Q: What does HSE06 give for Cs₂Pd₂RbS₄Tl [Cm, monoclinic] (+1.12% [001]/[010] shear strain)?
A: The calculated smallest direct gap is 2.355 eV.

Q: What does PBEsol give for ZrNb [Imma]?
A: The volume is 19.4 Å³ per atom.